Simulation summary

Compound & Space group & System & Theory & Calculated band gap [eV] \\
\hline
ZnBaTe2O7 & Ama2 & -1% equibiaxial strain in (001) & DD-r2SCANH & 4.79 \\
CdPb2S2Te & Cm & - & DD-RSH-CAM+SOC & 0.55 \\
Zn2K2RbCsO4 & Amm2 & - & DSH+SOC & 5.13 \\
Al2GaAs3 & P3m1 & at the lattice parameters of InAl2As3 & SCAN0 & 2.20 \\
FeV5 & P4/mmm & - & HSE12s & 0.00 \\
CuCsF5 & C2/m & at the lattice parameters of CsAgF5 & HSE06 hybrid DFT & 0.00 \\
C15 Pt2Na & - & - & HISS & 0.00 \\
Ga3AgAs2Te2 & P-4m2 & - & HSE06 hybrid DFT & 0.67 \\